First-principles data

According to MACE-MPA-0 (machine-learned potential), BaCa$_{2}$Mg$_{9}$ (space group R-3m) has a VRH shear modulus G of 16.61 GPa, an aggregate Young's modulus Y (VRH) of 41.40 GPa, a C$_{11}$ of 47.64 GPa, a C$_{12}$ of 15.66 GPa, a C$_{13}$ of 16.50 GPa and a C$_{33}$ of 52.29 GPa.